compound; system; method; remark; result
rutile TiO2 with 1 Pb for Ti and 2 Ta for Ti in 8 formula units; lowest arrangement found, stress-free, space group Cm, the ideal rutile cell's axes a ≤ b; r2SCAN+rVV10; "this method missed its lab check; the cell is polar, so this may be a frozen ferroelectric's response; undoped rutile TiO2 comes out much too soft"; "soft-mode wavenumber along a 208 cm⁻¹; soft phonon frequency for polarization along b 208 cm⁻¹; soft-mode frequency (E ∥ c) 97 cm⁻¹; relative weight of the soft mode in the phonon part of the permittivity (E ∥ a) 0.33; soft-mode fraction of the ionic dielectric constant along b 0.33; soft-mode share of the c-axis lattice permittivity 0.10"
TiO2/ZrO2 superlattice (rutile phase, (001) stacking); 3 and 1 cation planes in turn, stress-free, space group Imma, the ideal rutile cell's axes a ≤ b; PBEsol; "the same calculation in r2SCAN+rVV10 missed its lab check; undoped rutile TiO2 comes out much too soft"; "soft-mode wavenumber along a 172 cm⁻¹; soft phonon frequency for polarization along b 172 cm⁻¹; soft-mode frequency (E ∥ c) 57 cm⁻¹; relative weight of the soft mode in the phonon part of the permittivity (E ∥ a) 0.66; soft-mode fraction of the ionic dielectric constant along b 0.66; soft-mode share of the c-axis lattice permittivity 0.81"
rutile-structured TiO2 with Ti-site Hf substitution (1 in 16 f.u.); stress-free, space group Fmm2, the ideal rutile cell's axes a ≤ b; PBEsol; "the same calculation in r2SCAN+rVV10 missed its lab check; functionals disagree on whether it's polar; the cell is polar, so this may be a frozen ferroelectric's response; undoped rutile TiO2 comes out much too soft"; "soft-mode wavenumber along a 30 cm⁻¹; soft phonon frequency for polarization along b 30 cm⁻¹; soft-mode frequency (E ∥ c) 67 cm⁻¹; relative weight of the soft mode in the phonon part of the permittivity (E ∥ a) 0.47; soft-mode fraction of the ionic dielectric constant along b 0.47; soft-mode share of the c-axis lattice permittivity 0.45"
perovskite SrTiO3 with 1 In for Ti and 1 Ta for Ti in 4 formula units; lowest arrangement found, stress-free, space group P1, pseudocubic axes a ≤ b ≤ c; r2SCAN+rVV10; "this method missed its lab check; the cell is polar, so this may be a frozen ferroelectric's response; omits the quantum motion that keeps real SrTiO3 non-polar"; "soft-mode wavenumber along a 117 cm⁻¹; soft phonon frequency for polarization along b 32 cm⁻¹; soft-mode frequency (E ∥ c) 91 cm⁻¹; relative weight of the soft mode in the phonon part of the permittivity (E ∥ a) 0.14; soft-mode fraction of the ionic dielectric constant along b 0.14; soft-mode share of the c-axis lattice permittivity 0.19"
anatase cell of 8 TiO2 units in which lanthanum replaces 1 of the titanium atoms and chlorine replaces 1 of the oxygen atoms; most stable configuration found, fully relaxed cell, Cm symmetry, parent anatase axes a ≤ b; r2SCAN+rVV10; "this method missed its lab check; the anatase cell is partly reconstructed; its symmetry isn't settled"; "soft-mode wavenumber along a 298 cm⁻¹; soft phonon frequency for polarization along b 247 cm⁻¹; soft-mode frequency (E ∥ c) 274 cm⁻¹; relative weight of the soft mode in the phonon part of the permittivity (E ∥ a) 0.37; soft-mode fraction of the ionic dielectric constant along b 0.13; soft-mode share of the c-axis lattice permittivity 0.13"
anatase cell of 8 TiO2 units in which aluminum replaces 2 of the titanium atoms and fluorine replaces 2 of the oxygen atoms; lowest in energy of the arrangements tried, cell shape and volume relaxed, space group P2221, parent anatase cell axes with a ≤ b; LDA; the same calculation in r2SCAN+rVV10 missed its lab check; "soft-mode wavenumber along a 239 cm⁻¹; soft phonon frequency for polarization along b 239 cm⁻¹; soft-mode frequency (E ∥ c) 301 cm⁻¹; relative weight of the soft mode in the phonon part of the permittivity (E ∥ a) 0.13; soft-mode fraction of the ionic dielectric constant along b 0.13; soft-mode share of the c-axis lattice permittivity 0.22"
a (001) superlattice of rutile TiO2 and SiO2; 7 and 1 cation planes in turn, stress-free, space group C2/m, the ideal rutile cell's axes a ≤ b; PBEsol; "the same calculation in r2SCAN+rVV10 missed its lab check; undoped rutile TiO2 comes out much too soft"; "soft-mode wavenumber along a 76 cm⁻¹; soft phonon frequency for polarization along b 76 cm⁻¹; soft-mode frequency (E ∥ c) 112 cm⁻¹; relative weight of the soft mode in the phonon part of the permittivity (E ∥ a) 0.12; soft-mode fraction of the ionic dielectric constant along b 0.12; soft-mode share of the c-axis lattice permittivity 0.58"
oxygen-deficient Y-doped rutile TiO2 (2 Ti-site Y and 1 O vacancy in 8 f.u.); most stable configuration found, (101)-oriented film pseudomorphic on RuO2, P1 symmetry, axes of the ideal rutile cell; r2SCAN+rVV10; "this method missed its lab check; the rutile cell is partly reconstructed; the cell is polar, so this may be a frozen ferroelectric's response; r2SCAN+rVV10 missed a lab check of how strain shifts anatase's soft mode; undoped rutile TiO2 comes out much too soft"; "soft-mode wavenumber along a 89 cm⁻¹; soft phonon frequency for polarization along b 89 cm⁻¹; soft-mode frequency (E ∥ c) 89 cm⁻¹; relative weight of the soft mode in the phonon part of the permittivity (E ∥ a) 0.17; soft-mode fraction of the ionic dielectric constant along b 0.10; soft-mode share of the c-axis lattice permittivity 0.32"
rutile-structured TiO2 with Ti-site Si substitution (1 in 8 f.u.); (110) layer, +2% equibiaxial strain, P1 space group, rutile aristotype axes a ≤ b; LDA; "the same calculation in r2SCAN+rVV10 missed its lab check; functionals disagree on how polar it is; for one orientation of the dopants; the cell is polar, so this may be a frozen ferroelectric's response; r2SCAN+rVV10 missed a lab check of how strain shifts anatase's soft mode; undoped rutile TiO2 comes out much too soft"; "soft-mode wavenumber along a 45 cm⁻¹; soft phonon frequency for polarization along b 45 cm⁻¹; soft-mode frequency (E ∥ c) 35 cm⁻¹; relative weight of the soft mode in the phonon part of the permittivity (E ∥ a) 0.14; soft-mode fraction of the ionic dielectric constant along b 0.41; soft-mode share of the c-axis lattice permittivity 0.16"
rutile phase of TiO2; epitaxial (001) film, 50% of the misfit to WO2 accommodated elastically, space group I-4, undistorted rutile axes with a ≤ b; r2SCAN+rVV10; "this method missed its lab check; r2SCAN+rVV10 missed a lab check of how strain shifts anatase's soft mode; undoped rutile TiO2 comes out much too soft"; "soft-mode wavenumber along a 115 cm⁻¹; soft phonon frequency for polarization along b 115 cm⁻¹; soft-mode frequency (E ∥ c) 151 cm⁻¹; relative weight of the soft mode in the phonon part of the permittivity (E ∥ a) 0.54; soft-mode fraction of the ionic dielectric constant along b 0.54; soft-mode share of the c-axis lattice permittivity 0.90"
rocksalt-structured BaO; stress-free, space group Fm-3m, pseudocubic axes a ≤ b ≤ c; r2SCAN+rVV10; "this method missed its lab check; the soft mode is very sensitive to the pseudopotentials"; "soft-mode wavenumber along a 113 cm⁻¹; soft phonon frequency for polarization along b 113 cm⁻¹; soft-mode frequency (E ∥ c) 113 cm⁻¹; relative weight of the soft mode in the phonon part of the permittivity (E ∥ a) 1; soft-mode fraction of the ionic dielectric constant along b 1; soft-mode share of the c-axis lattice permittivity 1"
oxygen-deficient Ga-doped rutile TiO2 (2 Ti-site Ga and 1 O vacancy in 12 f.u.); lowest arrangement found, stress-free, space group Pmm2, the ideal rutile cell's axes a ≤ b; PBEsol; "the same calculation in r2SCAN+rVV10 missed its lab check; the cell is polar, so this may be a frozen ferroelectric's response; its symmetry isn't settled; undoped rutile TiO2 comes out much too soft"; "soft-mode wavenumber along a 67 cm⁻¹; soft phonon frequency for polarization along b 67 cm⁻¹; soft-mode frequency (E ∥ c) 13 cm⁻¹; relative weight of the soft mode in the phonon part of the permittivity (E ∥ a) 0.39; soft-mode fraction of the ionic dielectric constant along b 0.39; soft-mode share of the c-axis lattice permittivity 0.69"
oxygen-deficient Mg-doped rutile TiO2 (1 Ti-site Mg and 1 O vacancy in 8 f.u.); pseudomorphic (110) film on RuO2, lowest-energy arrangement identified, space group P1, parent rutile axes, a ≤ b; LDA; "the same calculation in r2SCAN+rVV10 missed its lab check; for one orientation of the dopants; the cell is polar, so this may be a frozen ferroelectric's response; r2SCAN+rVV10 missed a lab check of how strain shifts anatase's soft mode; undoped rutile TiO2 comes out much too soft"; "soft-mode wavenumber along a 44 cm⁻¹; soft phonon frequency for polarization along b 44 cm⁻¹; soft-mode frequency (E ∥ c) 44 cm⁻¹; relative weight of the soft mode in the phonon part of the permittivity (E ∥ a) 0.20; soft-mode fraction of the ionic dielectric constant along b 0.15; soft-mode share of the c-axis lattice permittivity 0.31"
oxygen-deficient Al-doped rutile TiO2 (2 Ti-site Al and 1 O vacancy in 16 f.u.); lowest arrangement found, (001) film clamped to the lattice of RuO2, space group Fmm2, the ideal rutile cell's axes a ≤ b; r2SCAN+rVV10; "this method missed its lab check; the rutile cell can't hold a distortion that may lower it; functionals disagree on whether it's polar; the cell is polar, so this may be a frozen ferroelectric's response; r2SCAN+rVV10 missed a lab check of how strain shifts anatase's soft mode; undoped rutile TiO2 comes out much too soft"; "soft-mode wavenumber along a 92 cm⁻¹; soft phonon frequency for polarization along b 92 cm⁻¹; soft-mode frequency (E ∥ c) 57 cm⁻¹; relative weight of the soft mode in the phonon part of the permittivity (E ∥ a) 0.26; soft-mode fraction of the ionic dielectric constant along b 0.26; soft-mode share of the c-axis lattice permittivity 0.54"
perovskite PbTiO3; (001) film at +2% biaxial strain, space group Amm2, pseudocubic axes a ≤ b; r2SCAN+rVV10; "this method missed its lab check; the cell is polar, so this may be a frozen ferroelectric's response; r2SCAN+rVV10 missed a lab check of how strain shifts anatase's soft mode"; "soft-mode wavenumber along a 45 cm⁻¹; soft phonon frequency for polarization along b 45 cm⁻¹; soft-mode frequency (E ∥ c) 72 cm⁻¹; relative weight of the soft mode in the phonon part of the permittivity (E ∥ a) 0.90; soft-mode fraction of the ionic dielectric constant along b 0.90; soft-mode share of the c-axis lattice permittivity 0.74"
anatase TiO2 with 4 Al for Ti and 4 Ta for Ti in 8 formula units; lowest arrangement found, stress-free, space group P2/c, the ideal anatase cell's axes a ≤ b; LDA; the same calculation in r2SCAN+rVV10 missed its lab check; "soft-mode wavenumber along a 302 cm⁻¹; soft phonon frequency for polarization along b 302 cm⁻¹; soft-mode frequency (E ∥ c) 371 cm⁻¹; relative weight of the soft mode in the phonon part of the permittivity (E ∥ a) 0.17; soft-mode fraction of the ionic dielectric constant along b 0.17; soft-mode share of the c-axis lattice permittivity 0.55"
perovskite SrTiO3; (110) film clamped to the lattice of SrMoO3, space group P1, pseudocubic axes a ≤ b; PBEsol; "the same calculation in r2SCAN+rVV10 missed its lab check; the cell is polar, so this may be a frozen ferroelectric's response; r2SCAN+rVV10 missed a lab check of how strain shifts anatase's soft mode; omits the quantum motion that keeps real SrTiO3 non-polar"; "soft-mode wavenumber along a 99 cm⁻¹; soft phonon frequency for polarization along b 99 cm⁻¹; soft-mode frequency (E ∥ c) 46 cm⁻¹; relative weight of the soft mode in the phonon part of the permittivity (E ∥ a) 0.18; soft-mode fraction of the ionic dielectric constant along b 0.13; soft-mode share of the c-axis lattice permittivity 0.32"
perovskite phase of SrZrO3; (001) epitaxial film at a biaxial misfit strain of -2%, P21/m phase, pseudocubic axes chosen so that a ≤ b; r2SCAN+rVV10; "this method missed its lab check; r2SCAN+rVV10 missed a lab check of how strain shifts anatase's soft mode"; "soft-mode wavenumber along a 146 cm⁻¹; soft phonon frequency for polarization along b 143 cm⁻¹; soft-mode frequency (E ∥ c) 97 cm⁻¹; relative weight of the soft mode in the phonon part of the permittivity (E ∥ a) 0.22; soft-mode fraction of the ionic dielectric constant along b 0.19; soft-mode share of the c-axis lattice permittivity 0.11"
rutile TiO2 supercell (8 formula units) with 4 In and 4 Sb substituting for Ti atoms; lowest-energy configuration found, zero stress, space group P-421m, axes of the ideal rutile cell with a ≤ b; LDA; "the same calculation in r2SCAN+rVV10 missed its lab check; undoped rutile TiO2 comes out much too soft"; "soft-mode wavenumber along a 107 cm⁻¹; soft phonon frequency for polarization along b 107 cm⁻¹; soft-mode frequency (E ∥ c) 275 cm⁻¹"
Sr-substituted rocksalt MgO (8 Sr_Mg per 16-f.u. cell); P1, one SQS, σij = 0, pseudocubic frame with a ≤ b ≤ c; LDA; the same calculation in r2SCAN+rVV10 missed its lab check; "soft-mode wavenumber along a 201 cm⁻¹; soft phonon frequency for polarization along b 184 cm⁻¹; soft-mode frequency (E ∥ c) 101 cm⁻¹; relative weight of the soft mode in the phonon part of the permittivity (E ∥ a) 0.10; soft-mode fraction of the ionic dielectric constant along b 0.08; soft-mode share of the c-axis lattice permittivity 0.08"
perovskite-phase SrTiO3 with 1 tungsten substituted for titanium and 1 strontium vacancy for every 4 formula units; most stable configuration found, fully relaxed, P1 symmetry, pseudocubic a ≤ b ≤ c; LDA; "the same calculation in r2SCAN+rVV10 missed its lab check; the cell is polar, so this may be a frozen ferroelectric's response; omits the quantum motion that keeps real SrTiO3 non-polar"; "soft-mode wavenumber along a 78 cm⁻¹; soft phonon frequency for polarization along b 55 cm⁻¹; soft-mode frequency (E ∥ c) 128 cm⁻¹; relative weight of the soft mode in the phonon part of the permittivity (E ∥ a) 0.17; soft-mode fraction of the ionic dielectric constant along b 0.15; soft-mode share of the c-axis lattice permittivity 0.13"
perovskite-phase SrTiO3 with Ba occupying 1 of the Sr sites in 4 formula units; (110)-oriented film under +2% biaxial strain, space group Pm, pseudocubic axes with a ≤ b; LDA; "the same calculation in r2SCAN+rVV10 missed its lab check; for one orientation of the dopants; the cell is polar, so this may be a frozen ferroelectric's response; r2SCAN+rVV10 missed a lab check of how strain shifts anatase's soft mode; omits the quantum motion that keeps real SrTiO3 non-polar"; "soft-mode wavenumber along a 78 cm⁻¹; soft phonon frequency for polarization along b 78 cm⁻¹; soft-mode frequency (E ∥ c) 78 cm⁻¹; relative weight of the soft mode in the phonon part of the permittivity (E ∥ a) 0.41; soft-mode fraction of the ionic dielectric constant along b 0.41; soft-mode share of the c-axis lattice permittivity 0.31"
rutile TiO2; (110) film at 0% biaxial strain, space group P42/mnm, the ideal rutile cell's axes a ≤ b; r2SCAN+rVV10; "this method missed its lab check; r2SCAN+rVV10 missed a lab check of how strain shifts anatase's soft mode; undoped rutile TiO2 comes out much too soft"; "soft-mode wavenumber along a 110 cm⁻¹; soft phonon frequency for polarization along b 110 cm⁻¹; soft-mode frequency (E ∥ c) 106 cm⁻¹; relative weight of the soft mode in the phonon part of the permittivity (E ∥ a) 0.49; soft-mode fraction of the ionic dielectric constant along b 0.49; soft-mode share of the c-axis lattice permittivity 1"
perovskite phase of LaLuO3; (001) epitaxial film at a biaxial misfit strain of -1%, P21/m phase, pseudocubic axes chosen so that a ≤ b; LDA; "the same calculation in r2SCAN+rVV10 missed its lab check; r2SCAN+rVV10 missed a lab check of how strain shifts anatase's soft mode"; "soft-mode wavenumber along a 135 cm⁻¹; soft phonon frequency for polarization along b 92 cm⁻¹; soft-mode frequency (E ∥ c) 135 cm⁻¹; relative weight of the soft mode in the phonon part of the permittivity (E ∥ a) 0.20; soft-mode fraction of the ionic dielectric constant along b 0.32; soft-mode share of the c-axis lattice permittivity 0.19"
perovskite SrTiO3 with 1 La and 1 Li both substituting for Sr per 4 formula units; minimum-energy configuration among those sampled, fully optimized, Cm symmetry, a ≤ b ≤ c in pseudocubic notation; LDA; "the same calculation in r2SCAN+rVV10 missed its lab check; the cell is polar, so this may be a frozen ferroelectric's response; omits the quantum motion that keeps real SrTiO3 non-polar"; "soft-mode wavenumber along a 103 cm⁻¹; soft phonon frequency for polarization along b 155 cm⁻¹; soft-mode frequency (E ∥ c) 257 cm⁻¹; relative weight of the soft mode in the phonon part of the permittivity (E ∥ a) 0.13; soft-mode fraction of the ionic dielectric constant along b 0.19; soft-mode share of the c-axis lattice permittivity 0.16"
Ruddlesden-Popper Sr3Ti2O7 with 1 Ti replaced by Hf per 2 formula units; stress-free, space group C2, the ideal Ruddlesden-Popper cell's axes a ≤ b; LDA; "the same calculation in r2SCAN+rVV10 missed its lab check; the cell is polar, so this may be a frozen ferroelectric's response; its symmetry isn't settled"; "soft-mode wavenumber along a 76 cm⁻¹; soft phonon frequency for polarization along b 78 cm⁻¹; soft-mode frequency (E ∥ c) 219 cm⁻¹; relative weight of the soft mode in the phonon part of the permittivity (E ∥ a) 0.14; soft-mode fraction of the ionic dielectric constant along b 0.18; soft-mode share of the c-axis lattice permittivity 0.26"
perovskite phase of CaTiO3; coherently strained (111) film, biaxial ε∥ = -2%, P21/c symmetry, referred to pseudocubic axes with c ≥ b ≥ a; PBEsol; "the same calculation in r2SCAN+rVV10 missed its lab check; r2SCAN+rVV10 missed a lab check of how strain shifts anatase's soft mode"; "soft-mode wavenumber along a 91 cm⁻¹; soft phonon frequency for polarization along b 89 cm⁻¹; soft-mode frequency (E ∥ c) 89 cm⁻¹; relative weight of the soft mode in the phonon part of the permittivity (E ∥ a) 0.26; soft-mode fraction of the ionic dielectric constant along b 0.44; soft-mode share of the c-axis lattice permittivity 0.44"
anatase cell of 16 TiO2 units in which beryllium replaces 1 of the titanium atoms and fluorine replaces 2 of the oxygen atoms; lowest in energy of the arrangements tried, cell shape and volume relaxed, space group P1, parent anatase cell axes with a ≤ b; LDA; "the same calculation in r2SCAN+rVV10 missed its lab check; the cell is polar, so this may be a frozen ferroelectric's response"; "soft-mode wavenumber along a 256 cm⁻¹; soft phonon frequency for polarization along b 255 cm⁻¹; soft-mode frequency (E ∥ c) 345 cm⁻¹; relative weight of the soft mode in the phonon part of the permittivity (E ∥ a) 0.11; soft-mode fraction of the ionic dielectric constant along b 0.23; soft-mode share of the c-axis lattice permittivity 0.19"
(Gd, Ta) co-doped anatase TiO2 (1 Gd_Ti + 1 Ta_Ti in 8 f.u.); lowest in energy of the arrangements tried, cell shape and volume relaxed, space group P1, parent anatase cell axes with a ≤ b; PBEsol; "the same calculation in r2SCAN+rVV10 missed its lab check; the cell is polar, so this may be a frozen ferroelectric's response"; "soft-mode wavenumber along a 126 cm⁻¹; soft phonon frequency for polarization along b 233 cm⁻¹; soft-mode frequency (E ∥ c) 261 cm⁻¹; relative weight of the soft mode in the phonon part of the permittivity (E ∥ a) 0.15; soft-mode fraction of the ionic dielectric constant along b 0.17; soft-mode share of the c-axis lattice permittivity 0.14"
rutile TiO2 supercell (8 formula units) with 1 Sc and 1 P substituting for Ti atoms; lowest-energy configuration found, relaxed to zero stress, space group Cm, parent rutile axes with a ≤ b; r2SCAN+rVV10; "this method missed its lab check; the cell is polar, so this may be a frozen ferroelectric's response; undoped rutile TiO2 comes out much too soft"; "soft-mode wavenumber along a 65 cm⁻¹; soft phonon frequency for polarization along b 65 cm⁻¹; soft-mode frequency (E ∥ c) 123 cm⁻¹; relative weight of the soft mode in the phonon part of the permittivity (E ∥ a) 0.45; soft-mode fraction of the ionic dielectric constant along b 0.45; soft-mode share of the c-axis lattice permittivity 0.12"
TiO2/SiO2 superlattice (rutile phase, (001) stacking); layers alternately 2 and 1 cation planes thick, unstressed P21/c cell, parent rutile coordinate system with a ≤ b; LDA; "the same calculation in r2SCAN+rVV10 missed its lab check; undoped rutile TiO2 comes out much too soft"; "soft-mode wavenumber along a 171 cm⁻¹; soft phonon frequency for polarization along b 171 cm⁻¹; soft-mode frequency (E ∥ c) 272 cm⁻¹; relative weight of the soft mode in the phonon part of the permittivity (E ∥ a) 0.42; soft-mode fraction of the ionic dielectric constant along b 0.40; soft-mode share of the c-axis lattice permittivity 0.94"
perovskite-phase CaTiO3 with Zr occupying 2 of the Ti sites in 8 formula units; P21, one SQS, σij = 0, pseudocubic frame with a ≤ b ≤ c; LDA; "the same calculation in r2SCAN+rVV10 missed its lab check; functionals give different space groups"; "soft-mode wavenumber along a 70 cm⁻¹; soft phonon frequency for polarization along b 130 cm⁻¹; soft-mode frequency (E ∥ c) 98 cm⁻¹; relative weight of the soft mode in the phonon part of the permittivity (E ∥ a) 0.80; soft-mode fraction of the ionic dielectric constant along b 0.29; soft-mode share of the c-axis lattice permittivity 0.45"